According to PBEsol, a (101)-oriented dicobalt boride surface (I4/mcm) (4.8 Å slab) has an electron work function of 4.89 eV. At the PBE level, As3 B5 Ga1 Sb3 (Cm) shows a cell volume per atom of 17.6 Å^3/atom. According to optB88-vdW, the (11-20) surface of Si2CGe (P63mc) (8.6 Å film) (remark: doubtful: the gap is so narrow that the bands may be crossed or inverted) has a computed E_g (direct) of 0.173 eV. According to WC, a (11-20) film of WP (about 10 Å thick, with Sb for the outermost P) has an electron work function of 4.50 eV. At the PBE level, Hf1 N3 Ti1 Zr1 (Imm2) shows a mean density of states in a window of roughly ±0.4 eV centred on E_F of 0.385 states/eV per atom. At the r2SCAN+D4 level, a Bi substitutional on Se (site 4 of 6) in Cd3 Hg1 Se5 Zn1 (P1) (1/20 substitution) (remark: doubtful) shows a total spin magnetic moment of the cell of 0.333 μ_B and a maximum spin magnetic moment on a single atom of 0.051 μ_B. According to PBEsol, TaNbN (P4/nmm) has a computed electronic band gap of 0.00 eV. At the PW91 level, a (001)-oriented Ni1 Ru1 Si2 surface (P21) (4.6 Å slab) (remark: doubtful: it includes the strain energy of another functional's geometry) shows a surface energy σ of 1.66 J/m^2. According to LDA, a neutral Br-on-Na antisite in Bi1 Br2 F2 Na1 (P4mm) (+2% biaxial strain in the (001) plane, 24-atom supercell) has a total spin magnetic moment of the cell of 2 μ_B and a maximum spin magnetic moment on a single atom of 1.029 μ_B. At the r²SCAN level, a (100)-oriented As2 Ca1 Pd2 surface (I4/mmm) (8.6 Å slab) shows a surface energy σ of 0.88 J/m^2. According to PBEsol, the neutral Sn vacancy in Fe3 Sn1 (Fm-3m) (Sn-rich environment, 32 atoms per supercell) has a defect formation energy of 0.77 eV. According to PBEsol, TaNb3O10 (Pm) (remark: doubtful: it includes the strain energy of another functional's geometry) has an E_mix (ref. Ta2O5 and Nb2O5, both Pbam) of 0.680 meV per atom.